Calculated properties

At the DFT (PBEsol) level, the (010) face of orthorhombic Cu1 Ga6 Pd5 in Cmmm (19.5 Å thin film) shows a vacuum work function of 4.8 eV.
According to DFT-LDA, Zr3IrNi2Zn3 in P-62m has a calculated bandgap energy of 0.0 eV.
At the HSE06 hybrid DFT level, the (010) face of monoclinic Se5 Y6 Zn1 in C2/m (6.1 Å thin film) shows a DOS within ~0.2 eV of EF of 0.455 states/eV per atom.
At the r2SCAN meta-GGA level, Sr2NiTeO6 in I4/m (remark: not the ground state) shows a largest on-site spin moment of 1.696 μ_B.
According to r2SCAN meta-GGA, a neutral Au-on-Pd antisite (4-fold site) in La2Pd3AuP4 in P-4m2 (40-atom cell) has an average nearest-neighbor outward relaxation at the defect site of 0.043 angstrom and a greatest distance moved by any host atom of 0.075 angstrom.
At the HISS level, a sheet of rhombohedral H1 Te2 V1 in R3m (number of layers: 2) (remark: doubtful) shows a mh* (harmonic average over directions) of 0.328 m₀.
According to mBEEF, tetragonal Ga1 Ge4 Si27 W16 in I4mm has a DOS within ~0.4 eV of EF of 0.164 states/eV per atom.
According to r2SCAN meta-GGA, magnesium substituting for silver (13-fold site) in tetragonal Ag2 Cu3 in P4/nmm (1 in every 16 substituted) has a cell length a of 2.903 angstrom, a unit-cell edge length c of 16.40 angstrom, an average bond length at the dopant site (13 nearest neighbors) of 2.855 angstrom and a per-atom volume change ΔV/V0 of 0.087 %.
According to DFT (PBEsol), monoclinic La4 O4 S1 Se3 in Cm has a volume of 20 Å³/atom.
According to HSE06 hybrid DFT, the (10-10) face of hexagonal Al1 Ga2 Sb3 in P63mc (11.2 Å thin film) has a calculated bandgap energy of 1.1 eV.
According to DFT (PBEsol), the neutral selenium vacancy in cubic Bi2 Ni3 Se2 in I213 (periodic cell with 28 atoms) has a DOS within ~0.4 eV of EF of 0.456 states/eV per atom.
At the r2SCAN+SOC level, the (001) face of orthorhombic Cu3 Hf1 Zr1 in Cmcm (8.4 Å thin film) shows a DOS within ~0.2 eV of EF of 0.869 states/eV per atom.
At the DFT (PBEsol) level, monoclinic Li1 Na1 O2 Zn1 in C2/m shows a volume of 12 Å³/atom.
At the DFT-LDA level, the (001) face of monoclinic Ag1 Ca1 S3 Y1 in P21/m (8.8 Å thin film) (remark: doubtful: it includes the strain energy of another functional's geometry) shows a surface energy per unit area of 0.5 J/m².
According to PET-OMAD-S (machine-learned potential), Sr3As2 in Immm (remark: without LO-TO splitting) has a maximum zone-center phonon frequency (no LO-TO splitting) of 154 1/cm.
According to r2SCAN meta-GGA, a neutral iron antisite on the germanium site in tetragonal Fe6 Ge1 Si1 in P4/mmm (periodic cell with 32 atoms) has a DOS within ~0.4 eV of EF of 0.532 states/eV per atom, a DOS spin polarization near EF of -24.17 %, a net magnetic moment of the simulation cell (spin only) of 60.67 μ_B and a largest on-site spin moment of 2.789 μ_B.
According to HSE06 hybrid DFT, a neutral silicon antisite on the germanium site (site 2 of 2) in monoclinic Ge2 N8 Si3 Zr1 in Cc (periodic cell with 28 atoms) has a calculated widest DOS gap near the Fermi level EF of 4.447 eV and a calculated energy of the lowest unoccupied state relative to the highest occupied state of 4.447 eV.
According to HSE06 hybrid DFT, monoclinic Cu1 O4 W1 in P21/c (remark: not the ground state) has a minimum atomic pair distance r_min of 1.818 angstrom.
According to r2SCAN meta-GGA, a neutral Rb vacancy (8-fold site) in Rb2AsP2 in Fmmm (50-atom cell) has an average nearest-neighbor outward relaxation at the defect site of 0.076 angstrom and a greatest distance moved by any host atom of 0.174 angstrom.
According to HSE06 hybrid DFT, Sb substituting for As in VPd5As in P4/mmm (1 in 4) (remark: doubtful: it includes the strain energy of another functional's geometry) has a ΔE_sub of 0.3 eV.
According to DFT (PBEsol), the (10-10) face of trigonal Pd1 Pt2 Sn6 in P-3m1 (7.9 Å thin film) has a vacuum work function of 4.4 eV.
According to HSE06 hybrid DFT, In2Au2Sn in P21/m (remark: doubtful: it includes the strain energy of another functional's geometry) has an enthalpy of formation of -0.2 eV per atom.
At the HSE06 hybrid DFT level, the neutral niobium vacancy (site 4 of 4) in cubic Nb15 Ti1 in Pm-3m (32-atom supercell, Nb-rich conditions) (remark: doubtful: it includes the strain energy of another functional's geometry) shows a ΔEf of 2.6 eV.
According to WC, a neutral Cs vacancy in CsAgCl2 in P4/nmm (32-atom cell, from the pure elements) has a ΔEf of 4.7 eV.